titanium cluster containing 3 atoms on alpha-cristobalite SiO2(101), single silanol density 4.9 per nm², minimum-energy configuration found, non-reacted with the surface by r2SCAN+rVV10 (remark: this method missed its lab check; rests on an intact structure that is metastable against reacting with the surface; the flat form isn't level) → average adatom–adatom binding energy per atom of the cluster, isolated-adatom reference (positive = attractive) 1.34 eV, formation energy per metal atom (reference: bulk metal) 2.59 eV, energy released per atom on forming the adsorbed cluster from free gas-phase atoms (positive if exothermic) 2.29 eV
Ru 3-mer on monolayer hexagonal BN, minimum-energy configuration found, non-reacted with the surface by rev-vdW-DF2 (remark: the same calculation in r2SCAN+rVV10 missed its lab check) → average adatom–adatom binding energy per atom of the cluster, isolated-adatom reference (positive = attractive) 1.90 eV, E_detach (one atom to an isolated adatom) 3.16 eV, formation energy per metal atom (reference: bulk metal) 4.07 eV, energy released per atom on forming the adsorbed cluster from free gas-phase atoms (positive if exothermic) 3.09 eV
Ag_4/ML-WS2 (ML = monolayer), minimum-energy configuration found, non-reacted with the surface by rev-vdW-DF2 (remark: the same calculation in r2SCAN+rVV10 missed its lab check; a cluster changed between flat and heaped in this method) → average adatom–adatom binding energy per atom of the cluster, isolated-adatom reference (positive = attractive) 0.90 eV, E_detach (one atom to an isolated adatom) 1.38 eV, formation energy per metal atom (reference: bulk metal) 1.29 eV, energy released per atom on forming the adsorbed cluster from free gas-phase atoms (positive if exothermic) 1.48 eV, fragmentation energy into adsorbed clusters of 2 and 2 atoms 1.11 eV
4-atom magnesium nucleus on clean TiN(111) (Ti-terminated), minimum-energy configuration found, non-reacted with the surface by r2SCAN+rVV10 (remark: this method missed its lab check; the slab's magnetism may be an artefact) → average adatom–adatom binding energy per atom of the cluster, isolated-adatom reference (positive = attractive) 0.09 eV, E_detach (one atom to an isolated adatom) 0.18 eV, formation energy per metal atom (reference: bulk metal) -0.46 eV, energy released per atom on forming the adsorbed cluster from free gas-phase atoms (positive if exothermic) 2.27 eV, fragmentation energy into adsorbed clusters of 2 and 2 atoms 0.31 eV
Pt_4 cluster on the clean GaN(10-10) surface, minimum-energy configuration found, non-reacted with the surface by r2SCAN+rVV10 (remark: this method missed its lab check) → average adatom–adatom binding energy per atom of the cluster, isolated-adatom reference (positive = attractive) 0.71 eV, E_detach (one atom to an isolated adatom) 1.21 eV, formation energy per metal atom (reference: bulk metal) 1.32 eV, energy released per atom on forming the adsorbed cluster from free gas-phase atoms (positive if exothermic) 4.79 eV, fragmentation energy into adsorbed clusters of 2 and 2 atoms 1.56 eV
a 4-atom Ag cluster on bare WC(0001), ending in W, lowest form found, unreacted with the surface by GGA-PBEsol (remark: the same calculation in r2SCAN+rVV10 missed its lab check; a larger cell may hold a lower, longer shape) → average adatom–adatom binding energy per atom of the cluster, isolated-adatom reference (positive = attractive) 0.10 eV, E_detach (one atom to an isolated adatom) 0.20 eV, formation energy per metal atom (reference: bulk metal) -0.03 eV, energy released per atom on forming the adsorbed cluster from free gas-phase atoms (positive if exothermic) 3.12 eV, fragmentation energy into adsorbed clusters of 2 and 2 atoms 0.45 eV
adsorbed Al cluster of size n = 6 on Cu(100), minimum-energy configuration found, non-reacted with the surface by RPBE (remark: the same calculation in r2SCAN+rVV10 missed its lab check; a larger cell may hold a lower, longer shape) → average adatom–adatom binding energy per atom of the cluster, isolated-adatom reference (positive = attractive) 0.28 eV, E_detach (one atom to an isolated adatom) 0.54 eV, formation energy per metal atom (reference: bulk metal) -0.16 eV, energy released per atom on forming the adsorbed cluster from free gas-phase atoms (positive if exothermic) 3.31 eV, fragmentation energy into adsorbed clusters of 4 and 2 atoms 0.59 eV, fragmentation energy into adsorbed clusters of 3 and 3 atoms 0.81 eV
a 3-atom Mo cluster on bare AlN(10-10), lowest form found, unreacted with the surface by r2SCAN+rVV10 (remark: this method missed its lab check) → average adatom–adatom binding energy per atom of the cluster, isolated-adatom reference (positive = attractive) 1.36 eV, E_detach (one atom to an isolated adatom) 1.80 eV, formation energy per metal atom (reference: bulk metal) 2.44 eV, energy released per atom on forming the adsorbed cluster from free gas-phase atoms (positive if exothermic) 3.55 eV